First-principles data

DFT (r2SCAN) predicts that BaSrNH (R3m, rhombohedral) has an optical dielectric constant calculated with r2SCAN of 5.75.